Computed values

Formula & Symmetry & System & Method & Remark & Result \\
\hline
Ti3ZnN & Cmcm & (010) surface & DFT-r2SCAN & - & ΔE$_{ads}$ of undissociated H$_2$ at the r²SCAN level -0.25 eV \\
Y2W2O7 & C2/m & element: O, u: W 1.5 & r2SCAN+U with 1.5 eV on W & - & E$_f$(V_O) at the surface 3.70 eV \\
(111) Mn1 Sb3 surface & Im$\bar{3}$, #204 & - & DFT-r2SCAN & - & γ$_{surf}$ 0.6 J m-2 \\
Mg3 Te4 Zn1 & I$\bar{4}$2m, #121 & - & r2SCAN+rVV10 & - & bulk modulus 42 GPa \\
barium metatantalate & P$\bar{3}$1m, #162 & - & HSEsol & - & atomic volume 15 Å³ per atom \\
Ir1 Mn2 & Cmcm, #63 & - & DFT-r2SCAN & - & smallest unscreened plasma frequency for any polarisation direction 1.80 eV; maximum plasma frequency over all directions 4.58 eV; plasma frequency along the a axis 3.70 eV; Drude plasma frequency for E ∥ b 1.80 eV; c-axis plasma frequency 4.58 eV; root-mean-square band velocity at E$_F$ 3.87 10⁵ m/s \\
Bi3Se2Br & Cmmm & (010) surface & r2SCAN+rVV10 & perhaps lowered by a distortion & γ$_{surf}$ 0.2 J m-2 \\
Hf4 Ni1 Rh1 & F$\bar{4}$3m, #216 & - & DFT-r2SCAN & - & G-modulus 36 GPa; Young modulus 100 GPa \\